First-principles data

With DD-PBE0, we obtain for diffusion of the O vacancy along the Σ5 (210)[001] symmetric tilt grain boundary in rock-salt MgO (charge 0) (remark: not checked against measurements; not relaxed in its magnetic state) a segregation energy from the same defect in bulk MgO (negative if bound) of -0.58 eV.